compound, symmetry, case, theory, remark, result
CuMgGe, P4/nmm, pair: Cu Ge, "PET-MAD scaled to r²SCAN+rVV10, in a cluster expansion on structures that the potential relaxed and DFT didn't", or higher, "order–disorder Tc (MLIP cluster expansion, rescaled to DFT) 4000 K; onset temperature of the fully disordered phase (DFT-scaled ML-potential cluster expansion) 4000 K"
Ac2SnTe4Se3, Ama2, pair: Se Te, "PET-MAD scaled to r²SCAN+rVV10, in a cluster expansion on structures that the potential relaxed and DFT didn't", -, "order–disorder Tc (MLIP cluster expansion, rescaled to DFT) 3050 K; fractional antisite occupancy at 1000 K from a cluster expansion fitted to a machine-learning interatomic potential and scaled to DFT 7.3 %; energy of ordering from an MLFF-trained cluster expansion scaled to density functional theory 144 meV per atom"
Ca3NaN, P63/mmc, pair: Ca Na, "PET-MAD scaled to r²SCAN+rVV10, in a cluster expansion on structures that the potential relaxed and DFT didn't", or higher, "order–disorder Tc (MLIP cluster expansion, rescaled to DFT) 4000 K; onset temperature of the fully disordered phase (DFT-scaled ML-potential cluster expansion) 4000 K"